| formula | space group | case | method | density of states within about 0.4 eV of the Fermi level [states/eV per atom] |
|---|---|---|---|---|
| orthorhombic pentatantalum trisilicide | Fmmm | substitutional Zn on the Si site (9-fold site), substitution level 1/12 | HSE06 | 0.239 |
| CaAuAgIn | F-43m | neutral Ag-on-In antisite, 32-atom cell | HISS | 0.294 |
| orthorhombic NbMoN2 | Pmma | neutral Nb-site vacancy, 32-site supercell | r²SCAN | 0.397 |
| hexagonal HfPo | P63/mmc | neutral Hf-site vacancy, 36-site supercell | r²SCAN | 0.493 |